Within r²SCAN, AgGaS2 (Pmn21) is found to have a silver 4d occupation number per atom of 9.8, an occupied Ag 4d band centre relative to the VBM of -3.61 eV, a gallium 4s occupation number per atom of 1.0, an occupied Ga 4s band centre relative to the VBM of -8.94 eV, a gallium 4p occupation number per atom of 1.7 and a sulfur 3p occupation number per atom of 4.7. K2Al2Si3S10 (No. 43) was studied in r²SCAN+rVV10, where its potassium 3p occupation number per atom equals 6.0, its occupied K 3p band centre relative to the VBM equals -12.81 eV, its aluminum 3p occupation number per atom equals 1.6, its silicon 3p occupation number per atom equals 2.2, its sulfur 3p occupation number per atom equals 4.7 and its occupied S 3p band centre relative to the VBM equals -2.15 eV.